First-principles data

With BEEF-vdW, we obtain for a neutral Ru-on-Ga antisite (5-fold site) in LaRuNiGa2 in P4/nmm (30-atom cell, from the pure elements) (remark: doubtful: it includes the strain energy of another functional's geometry) a ΔEf of 1.60 eV.
With r²SCAN, we obtain for a (1 0 0)-oriented Bi2La2PSc2 surface in I4/mmm, No. 139 (12.1 Å thick) a WF of 3.15 eV.
With SG4, we obtain for Mg5S4Se in I4/mmm a Debye temperature (elastic) of 524.8 K.
With PBEsol, we obtain for a neutral Ag monovacancy (VAg) in AgMoPt2 in P4/mmm, No. 123 (32-atom supercell) a D(E) averaged from about 0.4 eV below to about 0.4 eV above EF of 0.616 states/eV per atom.
With r2SCAN+rVV10, we obtain for Ti-site Hf (HfTi) in AsRhTi in Pnma, No. 62 (substitution level 1/8) (remark: doubtful: it includes the strain energy of another functional's geometry) a substitution energy E_sub of -0.23 eV.
Calculations on neutral Te on the Ti site (TeTi) in MoS2Te2Ti in P-6m2, No. 187 (24-site supercell, all Δμ = 0 relative to the elemental phases) with MACE-MPA-0 (machine-learned potential) (remark: doubtful: it includes the strain energy of another functional's geometry) yield a ΔEf of 4.15 eV.
With r2SCAN+D3(BJ), we obtain for PtS5SeSn2 in Cm, No. 8 a lattice constant a of 18.86 angstrom, a b of 3.659 angstrom, a cell length c of 5.794 angstrom, a volumetric mass density of 5.582 g cm⁻³, a mean distance to the closest neighbouring atom of 2.470 angstrom and a β angle of the conventional unit cell of 90.60 °.
Calculations on an atomically thin sheet of Re2S3Se in P-1, No. 2 (1L) with rev-vdW-DF2 yield a ΔHf of -0.55 eV per atom.
Calculations on the (010) surface of Nb3AsP2 in Fdd2 (14.3 Å film) with BEEF-vdW yield a valence band maximum below the vacuum level of 4.22 eV.
Calculations on Al4AuPd in P4/mmm, No. 123 with r²SCAN yield a volume of 17.6 A^3/atom.
With PET-OMat-S (machine-learned potential), we obtain for Al2CuNi in Fm-3m, No. 225 a compression modulus of 140 GPa.
Calculations on Ca2InLaS2Se2 in P2/m, No. 10 with SCAN yield a volume of 27.0 A^3/atom.
Calculations on a neutral In monovacancy (VIn) (next to 2 As and 2 P) in As2In5P2Sb in Cm, No. 8 (30-site supercell, all Δμ = 0 relative to the elemental phases) with r2SCAN+SOC (remark: doubtful: it includes the strain energy of another functional's geometry) yield a ΔEf of 4.03 eV.
Calculations on a (10-10)-oriented AsCa surface in P-62m, No. 189 (18.0 Å thick) with LDA (remark: doubtful: it includes the strain energy of another functional's geometry) yield an E_surf of 0.99 J m⁻².
With PBEsol, we obtain for O-site Br (BrO) (next to 2 Cu) in Ba2CuO3 in Immm, No. 71 (substitution level 1/15) a substitution energy E_sub of 2.40 eV.
Calculations on RhNi4Al5 in P4/mmm with vdW-DF3-opt2 yield a calculated Eg of 0.00 eV.